Computed values

compound  space group  functional  remark  mixing energy relative to Ba4Li3AgAs4 and Sr4Li3AgAs4 in the Imm2 structure [meV per atom]
BaSr3Li3AgAs4  Cm  optB88-vdW  doubtful: it includes the strain energy of another functional's geometry  3.844